Calculated properties

Calculations on orthorhombic Zr3Pd4SbPAs2 (Fmm2) with rSCAN (remark: doubtful: it includes the strain energy of another functional's geometry) yield an energy of mixing from Zr3Pd4Sb2As2 and Zr3Pd4P2As2 in the I-42m structure of 9.660 meV/atom.